DFT results

1. α-quartz SiO₂ [P3₂21, No. 154], pair made of a Si vacancy and As substituting for Si, charge 0, spin 1/2, about C1 symmetry, nucleus: O with 1 O at 1.33 Å, part of the defect and with the most spin: HSE06 isotropic ¹⁷O hyperfine coupling a -45.1 MHz, axial ¹⁷O hyperfine coupling b (A∥ = a + 2b) -122 MHz, quadrupole coupling eQVzz/h of ¹⁷O 20.2 MHz, field-gradient asymmetry η 0.52, net spin on the atom (in its Voronoi cell) 0.726 electrons, net s spin on the atom (in its PAW sphere) 0.011 electrons